Simulation summary

We ran ωB97M-V//ωB97X-D3(BJ) on dissociative electron attachment to gas-phase SiF(OSiH₃) forming SiH₃O⁻ and SiF (remark: not checked against measurements) and found that its thermochemical threshold Eth(0 K) is 2.55 eV.
When the gas-phase dissociative ionization e⁻ + TiCl3(NMe2) → TiCl2(NMe2) + Cl⁺ + 2 e⁻ is calculated with ωB97M-V//ωB97X-D3(BJ) (remark: not checked against measurements), the thermochemical threshold Eth(0 K) is 16.92 eV.
When dissociative electron attachment to gas-phase TiF₄ yielding F⁻ and TiF₃ is calculated with B2GP-PLYP-D3(BJ)//ωB97X-D3(BJ) (remark: not checked against measurements), the thermochemical threshold Eth(0 K) is 2.35 eV.
We ran PBE0-D3(BJ)//ωB97X-D3(BJ) on the gas-phase ion-pair formation e⁻ + SiH2(SMe2) → SiH2⁻ + Me2S⁺ + e⁻ (remark: not checked against measurements) and found that its thermochemical threshold Eth(0 K) is 8.51 eV.
We ran r2SCAN-D4//ωB97X-D3(BJ) on the gas-phase dissociative electron attachment e⁻ + Co(EtCp)2 → Co(EtCp)⁻ + EtCp (remark: not checked against measurements) and found that its thermochemical threshold Eth(0 K) is 3.06 eV.
When the ion-pair process e⁻ + SiCl₃(OSiH₃)(g) → SiCl₃⁻(g) + SiH₃O⁺(g, rearranged) + e⁻ is calculated with r2SCAN-D4//ωB97X-D3(BJ) (remark: not checked against measurements), the thermochemical threshold Eth(0 K) is 9.13 eV.
We ran B2GP-PLYP-D3(BJ)//ωB97X-D3(BJ) on the gas-phase dissociative electron attachment e⁻ + Si2H5(NiPr2) → SiH3SiH2N(CH(CH3)2)CHCH3⁻ (rearranged) + CH3 (parent molecule: (diisopropylamino)disilane) (remark: not checked against measurements) and found that its thermochemical threshold Eth(0 K) is 2.18 eV.
We ran B2GP-PLYP-D3(BJ)//ωB97X-D3(BJ) on the gas-phase dissociative ionization e⁻ + n-C4F9 → 1-C4F8⁺ + F + 2 e⁻ (parent molecule: nonafluorobutyl radical) (remark: not checked against measurements) and found that its thermochemical threshold Eth(0 K) is 12.73 eV.
When the gas-phase ion-pair formation e⁻ + SiH2(NH2) → SiH(NH2)⁺ + H⁻ + e⁻ is calculated with PBE0-D3(BJ)//ωB97X-D3(BJ) (remark: not checked against measurements), the thermochemical threshold Eth(0 K) is 10.00 eV.
We ran B2GP-PLYP-D3(BJ)//ωB97X-D3(BJ) on the gas-phase dissociative ionization e⁻ + Hhfac → CF3C(O)CHC(CF2)OH⁺ + F + 2 e⁻ (parent molecule: hexafluoroacetylacetone (enol)) (remark: this method's mean absolute error is over its lab check's limit) and found that its thermochemical threshold Eth(0 K) is 13.26 eV.
When the gas-phase ion-pair formation e⁻ + (SiMe2OMe)2O → CH3Si(O)(CH3)OSi(CH3)2OCH3⁺ (rearranged) + CH3⁻ + e⁻ (parent molecule: 1,3-dimethoxytetramethyldisiloxane) is calculated with B2GP-PLYP-D3(BJ)//ωB97X-D3(BJ) (remark: not checked against measurements), the thermochemical threshold Eth(0 K) is 8.75 eV.
We ran ωB97M-V//ωB97X-D3(BJ) on the gas-phase dissociative ionization e⁻ + WF5(NHMe) → WF4(NHMe) + F⁺ + 2 e⁻ (remark: not checked against measurements) and found that its thermochemical threshold Eth(0 K) is 21.73 eV.
We ran B2GP-PLYP-D3(BJ)//ωB97X-D3(BJ) on the gas-phase ion-pair formation e⁻ + SO3 → SO2⁺ + O⁻ + e⁻ (remark: not checked against measurements) and found that its thermochemical threshold Eth(0 K) is 14.23 eV.
We ran B2GP-PLYP-D3(BJ)//ωB97X-D3(BJ) on dissociative electron attachment to gas-phase HC₃N forming CH⁻ and NCC (parent molecule: cyanoacetylene) (remark: not checked against measurements) and found that its thermochemical threshold Eth(0 K) is 8.17 eV.
We ran PBE0-D3(BJ)//ωB97X-D3(BJ) on the gas-phase electron-impact dissociative ionization Nb(NH₂)₅ + e⁻ → NH₂⁺ + Nb(NH₂)₄ + 2e⁻ (remark: not checked against measurements) and found that its thermochemical threshold Eth(0 K) is 13.75 eV.
We ran B2GP-PLYP-D3(BJ)//ωB97X-D3(BJ) on dissociative electron attachment to gas-phase GaH(OH₂) yielding H⁻ and Ga(OH₂) (remark: not checked against measurements) and found that its thermochemical threshold Eth(0 K) is 2.27 eV.